DFT results

crystal, functional, remark, decadic logarithm of the forward rate coefficient in s⁻¹ at 200 °C, decadic logarithm of the forward rate coefficient in s⁻¹ at 300 °C, decadic logarithm of the forward rate coefficient in s⁻¹ at 400 °C, "log10 of the reverse rate constant in s⁻¹ at 300 °C, per site at unit coverages"
fragmentation of adsorbed Ni(CO)₂ into Ni(CO) and CO adspecies on Al-terminated NiAl(100), harmonic transition-state theory on r2SCAN+rVV10//rev-vdW-DF2, the same calculation in rev-vdW-DF2 missed its lab check on barriers, 3.3, 4.9, 6.1, 4.0